Simulation summary

[r2SCAN meta-GGA] Fe19GaN5 in P4/m: shortest Fe–N distance = 1.90 Å, distance between nearest iron atoms = 2.66 Å, shortest Fe–Ga distance = 2.68 Å